Simulation summary

Compound & System & Theory & Remark & Weakest principal silicon-29 hyperfine coupling [MHz] & Intermediate-magnitude principal value of the ²⁹Si hyperfine tensor [MHz] & Largest-magnitude principal value of the ²⁹Si hyperfine tensor [MHz] \\
\hline
elemental silicon & Cr$_{\mathrm{i}}$-Ga$_{\mathrm{Si}}$ complex, charge 0, spin 5/2, about C3v symmetry, nucleus: Si with 4 Si at 2.35 to 2.42 Å and 1 Cr at 2.76 Å, 2.76 Å from the atom with the most spin, mean of 3 alike & HSE06 & the isotropic part lacks core polarization & -1.03 & 2.80 & 3.25 \\
4H-carborundum & S$_{\mathrm{C}}$-B$_{\mathrm{C}}$ complex, 4H polytype, charge 0, spin 1/2, on the hexagonal site of C and the quasi-cubic site of C, about C1 symmetry, nucleus: Si with 4 C at 1.88 to 1.89 Å, 2.72 Å from the atom with the most spin & HSE06 & probably depends on the cell's size; rough, as it's sensitive to the k-mesh; the isotropic part lacks core polarization & -29.2 & -29.4 & -34.6 \\